Computed values

Compound & Space group & Method & Energy of formation [eV per atom] \\
\hline
MnPd$_{6}$V & P4/mmm & DFT (r2SCAN) & -0.3 \\
C$_{3}$Mo$_{2}$Ta$_{4}$ & P3m1 & DFT (PBEsol) & -0.5 \\